Within r²SCAN+rVV10, C13H15N3O3 in Cc, #9 is found to have a first-neighbor distance r(H–N) of 1.01 Å, a first-neighbor distance r(H–O) of 1.01 Å, a first-neighbor distance r(C–H) of 1.08 Å, a first-neighbor distance r(C–O) of 1.23 Å, a first-neighbor distance r(C–N) of 1.34 Å and a first-neighbor distance r(C–C) of 1.38 Å. TiRh in P4/mmm was studied in r²SCAN, where its heat of formation equals -0.8 eV atom⁻¹. Measurements on TiRh (phase not stated) find a formation enthalpy of -143 kJ/mol (calorimetry at 1400 K, high-temperature mixing calorimetry). Within r²SCAN, CaPt12B6 in R-3m is found to have a real part of the dielectric function at 633 nm of 1.4 and an imaginary relative permittivity (2nk) at 633 nm of 19. Within r²SCAN+rVV10, SbHF6 in C2/m, #12 is found to have a heat of formation of -2.2 eV atom⁻¹. BaSnF6 in Cmme was studied in r²SCAN, where its volume per atom equals 15 Å³ per atom. PtPdMn2 in I4/mmm, #139 was studied in r²SCAN, where its main component V_zz of the EFG tensor at Mn equals -1.48 ×10²¹ V/m², its η_Q(Mn) equals 0.00, its magnitude of the Mn quadrupole coupling constant equals 11.8 MHz, its highest Mn NQR frequency equals 3.54 MHz, its main component V_zz of the EFG tensor at Pd equals 5.55 ×10²¹ V/m² and its η_Q(Pd) equals 0.00. Within r²SCAN+rVV10, RbHg2InBr8 in P-1 is found to have a volume per atom of 33 Å³ per atom. Within r²SCAN, CrNaP2S6 in P21/c, #14 is found to have a band gap pressure coefficient of -66.6 meV/GPa, a theoretical V(dE_g/dV) of 0.74 eV, a theoretical direct-gap volume deformation potential a_V of 0.73 eV, a log-log slope of magnetic moment versus volume of 0.06 and a bulk modulus (K) of 11.1 GPa.